Computed values

Calculations on orthorhombic Cu8 O11 (Fdd2, orthorhombic) (u: 8.8, double counting: following, bands: pbesol, kelvin: 600) with PBEsol+DMFT at 600 K with U = 8.8 eV yield a magnetic ions' share of the states at the poorer edge of the gap by DMFT, taken as 0 if there is no gap or a wide band sets it of 0.00 %.
With r2SCAN+U, we obtain for Sr2LaCoO5 (P21/m) an energy of formation of -2.7 eV per atom.
With PBEsol+DMFT at 600 K with a fixed double counting, we obtain for tetragonal Fe1 Ge2 Mg2 Pd1 (P4/nmm, tetragonal) (double counting: fixed, kelvin: 600) a magnetic ions' share of the states at the poorer edge of the gap by DMFT, taken as 0 if there is no gap or a wide band sets it of 0.00 %.
Calculations on monoclinic Ga1 O5 Sc1 Si1 (C2/m, monoclinic) with DFT (r2SCAN) yield a net moment of 0.0 μB per atom.